Simulation summary

## Ta2Ru4NiPt (P4/mmm)
SevenNet-0 (machine-learned potential) results
min. optical phonon freq. at Γ (imag. as negative): 57.94 cm^-1

## RuRhCo2Al4 (I4/mmm)
DFT-PBEsol results
min. optical phonon freq. at Γ (imag. as negative): 178.4 cm^-1

## ordered GaTe0.5S0.5 (P4/mmm), fixed Al2TeS cell
DFT-r2SCAN results
min. optical phonon freq. at Γ (imag. as negative): -138.6 cm^-1

## LaCuAl (P-6m2)
optB88-vdW results
min. optical phonon freq. at Γ (imag. as negative): 114.6 cm^-1

## Ta5WCr4 (P4/mmm)
MACE-MPA-0 (machine-learned potential) results
min. optical phonon freq. at Γ (imag. as negative): 43.97 cm^-1

## Ta2NbRe4 (C2/m)
DFT-PBEsol results
min. optical phonon freq. at Γ (imag. as negative): 107.5 cm^-1

## ScZnAlSn (Pmmm)
DFT-PBEsol results
min. optical phonon freq. at Γ (imag. as negative): 98.96 cm^-1

## AsInO3 (Pnma)
SevenNet-l3i5 (machine-learned potential) results
min. optical phonon freq. at Γ (imag. as negative): 75.12 cm^-1